Q: What does r2SCAN+rVV10 with HSE06 band edges give for the hexagonal ZnS(101̄0) [4H polytype]/BaSrTi₂O₆(110) [perovskite (100)] interface?
A: The hole barrier from ZnS into BaSrTi₂O₆ is -0.43 eV and the electron barrier from BaSrTi₂O₆ into ZnS is -0.29 eV.

Task: estimate the r2SCAN+rVV10 with HSE06 band edges result for the Si₂N₂O(010)/WSe₂(0001) interface.
Answer: hole barrier from Si₂N₂O into WSe₂ -2.47 eV and electron barrier from WSe₂ into Si₂N₂O 2.76 eV